MgIrAl5 [P4/mmm] | r²SCAN | electrons per atom (filled shells, Ir 5d) 8.3 | band centre from the Fermi level (filled shells, Ir 5d) -3.90 eV | electrons per atom (filled shells, Al 3p) 2.3 | band centre from the Fermi level (filled shells, Al 3p) -4.04 eV
K₄CuSi₂O₇ [P-1, No. 2] | r2SCAN+U | electrons per atom (filled shells, O 2p) 5.2 | band centre from the valence band top (filled shells, O 2p) -2.68 eV
Gd₂CuSi₃ [Fmmm, No. 69] | r²SCAN | electrons per atom (filled shells, Si 3p) 3.0 | band centre from the Fermi level (filled shells, Si 3p) -3.60 eV
Mg₂Rh₃Ga₅ [C2/c, No. 15] | r²SCAN | electrons per atom (filled shells, Rh 4d) 8.5 | band centre from the Fermi level (filled shells, Rh 4d) -2.82 eV | electrons per atom (filled shells, Ga 4s) 1.1 | band centre from the Fermi level (filled shells, Ga 4s) -6.98 eV | electrons per atom (filled shells, Ga 4p) 2.3 | band centre from the Fermi level (filled shells, Ga 4p) -3.88 eV
Ti₃Ru₄Ge [Pmmm, No. 47] | r²SCAN | electrons per atom (filled shells, Ti 3d) 2.7 | band centre from the Fermi level (filled shells, Ti 3d) -2.84 eV | electrons per atom (filled shells, Ru 4d) 7.4 | band centre from the Fermi level (filled shells, Ru 4d) -3.02 eV | electrons per atom (filled shells, Ge 4s) 1.3 | band centre from the Fermi level (filled shells, Ge 4s) -10.14 eV
Hf2CoIr [Fm-3m] | r²SCAN | electrons per atom (filled shells, Hf 5d) 3.1 | band centre from the Fermi level (filled shells, Hf 5d) -3.05 eV | electrons per atom (filled shells, Co 3d) 7.8 | band centre from the Fermi level (filled shells, Co 3d) -2.46 eV | electrons per atom (filled shells, Ir 5d) 7.8 | band centre from the Fermi level (filled shells, Ir 5d) -3.81 eV
SbCl3F2 [I-4] | r2SCAN+rVV10 | electrons per atom (filled shells, F 2p) 5.6 | band centre from the valence band top (filled shells, F 2p) -3.54 eV
ScZr₂P₃ [Pnma, No. 62] | r²SCAN | electrons per atom (filled shells, Sc 3d) 1.9 | band centre from the Fermi level (filled shells, Sc 3d) -3.28 eV | electrons per atom (filled shells, Zr 4d) 3.0 | electrons per atom (filled shells, P 3p) 3.9 | band centre from the Fermi level (filled shells, P 3p) -3.87 eV